DFT results

| formula | space group | case | functional | remark | result |
|---|---|---|---|---|---|
| WCo5 | P-62m | (10-10) surface, 3.8 Å film | hybrid DFT (HSE06) | doubtful: the run may have ended in a false, metastable or unconverged electronic or spin state | work function 4.32 eV |
| Ti2Cu3Al3 | Pmmm | mercury atom occupying an aluminum lattice site (site 2 of 3), on 1 of 12 sublattice sites | DFT (PBEsol) | - | substitution energy 1.14 eV |